Simulation summary

We ran r2SCAN on CrFe3As4 [Pm, #6] and found that its compression modulus is 74 GPa.